Simulation summary

incoming N atom adsorbed on Rh(111) with 3.0 PF₃ per nm² already on the surface, slab cell with a surface area of 1.01 nm² by optB88-vdW//rev-vdW-DF2 (remark: the same calculation in rev-vdW-DF2 missed its lab check on clean surfaces) -> formation energy relative to NH₃(g) and H₂(g) 0.41 eV, ΔE_ads relative to the clean surface (positive = weaker adsorption) 0.05 eV
the reaction Sc(CH3NCH2)(N(CH3)2)* → Sc(N(CH3)2)* + CH3NCH2* on Sc/Si-terminated ScSi(010) (axes c < a < b) by harmonic transition-state theory on rev-vdW-DF2 (remark: this method missed its lab check on barriers) -> log10 of the forward rate coefficient in s⁻¹ at 200 °C -8.5, log10 of the forward rate coefficient in s⁻¹ at 300 °C -4.7, log10 of the forward rate coefficient in s⁻¹ at 400 °C -2.0, log10 of the reverse rate coefficient in s⁻¹ per surface site at 300 °C, for unit coverages of the reacting species 9.2
cubic CaF₂, Pt_Ca defect by DD-RSH-CAM (remark: this charge state isn't settled) -> d_min(Pt–F), q = 0 1.94 angstrom, off-center distance of the Pt dopant, charge state 0 1.23 angstrom, d_min(Pt–F), q = -1 2.14 angstrom, off-center distance of the Pt dopant, charge state -1 1.12 angstrom, d_min(Pt–F), q = -2 2.01 angstrom, off-center distance of the Pt dopant, charge state -2 1.22 angstrom
Si₃H₈* → SiH₃SiH₂SiH₂* + H* step on Si-terminated CoSi₂(111) at a 1,4-diisopropyl-1,4-diazabutadiene (iPr-dad) precoverage of 0.7 nm⁻², 1.49 nm² cell, iPr-dad: 1,4-diisopropyl-1,4-diazabutadiene by RPBE//rev-vdW-DF2 -> transition-state energy referenced to the vapor-phase reactant 0.93 eV